DFT results

MACE-MPA-0 (machine-learned potential) gives Fe<sub>3</sub>CoB<sub>2</sub> (#42) a heat of formation of -0.30 eV per atom.

DFT-PBEsol predicts that the (100) facet of B27 titanium monosilicide (slab thickness = 6.5 Å) (remark: doubtful) has an E<sub>vac</sub> − E<sub>F</sub> of 3.03 eV.